Simulation summary

Q: What does r2SCAN+rVV10 give for a surface Zn atom (bonded to 3 O, and to Cl of the adsorbate; 1.3 Å below the adsorbate-free surface's top heavy atom) beside intact adsorbed AlCl3 on hydroxylated wurtzite ZnO(0001), with 5.6 bridging OH per nm² (coverage 0.92 per nm²) (remark: the slab has an unscreened polarization field; partly dissociated, with a bond stretched by over 18%; at best metastable, as a reacted form is lower; a bond of the surface opens)?
A: The length of the shortest zinc–oxygen bond is 1.95 Å, the longest Zn–O bond length is 1.99 Å and the bond length between surface Zn and adsorbate Cl is 2.30 Å.